Simulation summary

rhombohedral In2SrBaI6 [No. 146] | PBEsol | C33 13.89 GPa | C44 4.12 GPa | Γ-point frequency of the computational cell's topmost phonon branch 116.8 cm-1 | Poisson's ratio ν_H in the Hill approximation 0.412 | polycrystalline longitudinal elastic wave velocity v_l 2.037 km s⁻¹ | polycrystalline transverse sound velocity 0.787 km s⁻¹
monoclinic AlLi5S4 [No. 11], neutral native Al interstitial, 40-atom host supercell | rev-vdW-DF2 | calculated largest spacing between adjacent energy levels near the Fermi level 1.622 eV | calculated occupied-unoccupied gap 0.000 eV
rhombohedral Al2In3PSb4 [No. 160], (11-20) slab, film 8.8 angstroms in thickness | PBEsol+D3 | calculated band-gap energy 1.0 eV
monoclinic VHfS2Te2 [No. 10] | r²SCAN+D3(BJ) | DOS within ~0.4 eV of E_F 0.452 states/eV per atom | electron spin polarization in an energy window around E_F 62.13 % | maximum site-projected spin moment 1.504 μ_B